{"compound": "Ti₂NbCo₃", "space_group": "#74", "method": "r²SCAN", "formation energy [eV per atom]": -0.30}